Calculated properties

1. orthorhombic PuRa3Se7 (Imm2): r2SCAN+rVV10 sizes of spin moments (with spin-orbit coupling, Pu) 4.04 μB
2. orthorhombic YLiRb2Sb2 (Ibam): r2SCAN+rVV10 shifted to the HSE06 gap refractive index at 589 nm (along a) 3.11, refractive index at 589 nm (along b) 2.87, refractive index at 589 nm (along c) 3.75
3. BaCeNiSe4 (P21/m): r2SCAN+rVV10 plasma frequency 1.53 eV, rms Fermi velocity 1.99 ×10⁵ m/s, resistivity times mean free path 62.8 ×10⁻¹⁶ Ω m², lowest plasma frequency 0.22 eV, highest plasma frequency 2.41 eV, resistivity times mean free path along best axis 41.5 ×10⁻¹⁶ Ω m²
4. orthorhombic lanthanum rhodate (Imma): r²SCAN nearest neighbours (Rh–O) 2.04 Å, nearest neighbours (La–O) 2.36 Å